First-principles data

Calculations on TiVO₄(100) surface (space group I4̄m2) (5.6 Å film) with r²SCAN (remark: doubtful: it includes the strain energy of another functional's geometry) yield a surface energy of 0.65 J/m².